{"compound": "TiCo6Si3Ge3", "space_group": "P3m1", "method": "DFT (PBE)", "net magnetic moment μ [μB per atom]": 0.02}
{"compound": "Cr1 Sb2 Ti1", "space_group": "P-3m1", "method": "DFT-LDA", "net magnetic moment μ [μB per atom]": 0.47}
{"compound": "Co2 Si1 V1", "space_group": "Fm-3m", "system": "(110) face, 8.0 Å film", "method": "RPBE", "net magnetic moment μ [μB per atom]": 0.29}
{"compound": "Hf1 Ni1 O3", "space_group": "R-3", "method": "DFT (PBE)", "net magnetic moment μ [μB per atom]": 0.40}
{"compound": "Cu2Sb-type MnAlGe", "experimental value": "saturation moment per atom = 0.567 μB (Cu2Sb type, spontaneous moment)", "method": "DFT-LDA", "net magnetic moment μ [μB per atom]": 0.67}
{"compound": "Co1 Ni1 Pt2", "space_group": "Pmmm", "system": "(110) face, 8.6 Å film", "method": "DFT (PBEsol)", "net magnetic moment μ [μB per atom]": 0.86}
{"compound": "Na6Mn2C2AsPO14", "space_group": "Pm", "method": "r2SCAN meta-GGA", "net magnetic moment μ [μB per atom]": 0.38}
{"compound": "B2 C1 Fe1 Lu1 Ni1", "space_group": "I-4m2", "method": "SCAN", "net magnetic moment μ [μB per atom]": 0.21}
{"compound": "Co2 Pd1", "space_group": "I4/mmm", "system": "(110) face, 5.6 Å film", "method": "DFT (PBE)", "net magnetic moment μ [μB per atom]": 1.38}
{"compound": "Co1 Mn1 Ni1 Pt1", "space_group": "Pmm2", "system": "(110) face, 4.3 Å film", "method": "DFT (PBE)", "net magnetic moment μ [μB per atom]": 1.68}
{"compound": "Al1 Co3 Fe2", "space_group": "P4/mmm", "method": "r2SCAN meta-GGA", "net magnetic moment μ [μB per atom]": 1.69}
{"compound": "L12 Fe3Pd", "space_group": "Pm-3m", "method": "DFT (PBE)", "net magnetic moment μ [μB per atom]": 2.14}
{"compound": "Ba1 Cu1 O3", "space_group": "P6_3/mmc", "method": "DFT (PBEsol)", "net magnetic moment μ [μB per atom]": 0.20}
{"compound": "Fe1 Mn1 Pd1 Pt5", "space_group": "Amm2", "method": "DFT (PBE)", "net magnetic moment μ [μB per atom]": 1.09}
{"compound": "Bi1 Mn1", "space_group": "P6_3/mmc", "experimental value": "saturation moment per atom = 1.9 μB (low-temperature phase (LTP), low temperature, approximate, magnetometer)", "method": "DFT (PBEsol)", "net magnetic moment μ [μB per atom]": 1.70}
{"compound": "Al2 Cu1 Ti3", "space_group": "P2/m", "method": "DFT-LDA", "net magnetic moment μ [μB per atom]": 0.00}